crystal & space group & system & functional & result \\
\hline
LiAgTe(110) slab & No. 216 & 6.9 Å film & HSE06@PBE & calculated E$_g$^dir 2.209 eV \\
La$_2$TiMoN$_4$ & No. 187 & neutral interstitial carbon atom, 32-atom cell & PBEsol & maximum change in position of a host atom 0.541 angstrom \\
CdAs & - & (010) film, about 8 Å thick, with Bi for the outermost As & PBE+D4 & CBM depth below vacuum 3.75 eV \\
SiGeN$_2$O(100) slab & No. 4 & 9.7 Å film & HSE06@PBE & calculated E$_g$^dir 4.274 eV \\